At the rev-vdW-DF2 level, NO adsorbed on bare Cu(100) (coverage 0.99 per nm², intact) shows a shortest N-Cu bond length between adsorbate and surface of 2.10 angstrom.